First-principles data

r²SCAN+rVV10 with HSE06 band edges run on Sc5Ge3(0001) deposited on SrZn2P2(0001) (remark: this method failed a lab check: a barrier's change between two metals on one substrate) finished: electron injection barrier = 0.64 eV, hole injection barrier = 0.80 eV